DFT results

ordered Hg0.4Zn0.6S0.2Se0.8 (R3m)
functional: Stillinger-Weber (force field)
stiffness matrix element C44: 21.64 GPa
Poisson's ratio ν_H in the Hill approximation: 0.324
v_L (polycrystal): 3.904 km/s
shear sound speed (polycrystalline): 1.993 km/s
Debye temperature derived from elastic moduli: 229.6 K

ordered Sr0.25Ba0.75Au (P3m1), same cell size and shape as SrCa3Au4
functional: PET-OMAD-S (machine-learned potential)
stiffness matrix element C44: 17.46 GPa
Poisson's ratio ν_H in the Hill approximation: 0.317
v_L (polycrystal): 2.080 km/s
shear sound speed (polycrystalline): 1.078 km/s
Debye temperature derived from elastic moduli: 117.1 K

FeCo2Pd (P4/mmm)
functional: MACE-MPA-0 (machine-learned potential)
stiffness matrix element C44: 118.4 GPa
Poisson's ratio ν_H in the Hill approximation: 0.294
v_L (polycrystal): 5.582 km/s
shear sound speed (polycrystalline): 3.012 km/s
Debye temperature derived from elastic moduli: 430.8 K

Sc3PtGa5 (P-62m)
functional: MACE-MPA-0 (machine-learned potential)
stiffness matrix element C44: 67.66 GPa
Poisson's ratio ν_H in the Hill approximation: 0.276
v_L (polycrystal): 4.832 km/s
shear sound speed (polycrystalline): 2.688 km/s
Debye temperature derived from elastic moduli: 340.9 K

AgInSn (F-43m)
functional: DFT-PBEsol
stiffness matrix element C44: 14.62 GPa
Poisson's ratio ν_H in the Hill approximation: 0.400
v_L (polycrystal): 3.249 km/s
shear sound speed (polycrystalline): 1.327 km/s
Debye temperature derived from elastic moduli: 154.9 K

Ti6ZnBi2 (P-62m)
functional: SevenNet-0 (machine-learned potential)
stiffness matrix element C44: 41.95 GPa
Poisson's ratio ν_H in the Hill approximation: 0.381
v_L (polycrystal): 4.461 km/s
shear sound speed (polycrystalline): 1.958 km/s
Debye temperature derived from elastic moduli: 246.8 K

FeAlSn (I4mm), on the lattice of FeAlGe
functional: SevenNet-0 (machine-learned potential)
stiffness matrix element C44: 58.21 GPa
Poisson's ratio ν_H in the Hill approximation: 0.418
v_L (polycrystal): 6.748 km/s
shear sound speed (polycrystalline): 2.528 km/s
Debye temperature derived from elastic moduli: 363.0 K

In3AlNAs3 (P3m1)
functional: DFT (r2SCAN)
stiffness matrix element C44: 26.84 GPa
Poisson's ratio ν_H in the Hill approximation: 0.309
Vickers hardness H_V from an empirical formula: 4.683 GPa
v_L (polycrystal): 4.567 km/s
shear sound speed (polycrystalline): 2.403 km/s
Debye temperature derived from elastic moduli: 278.9 K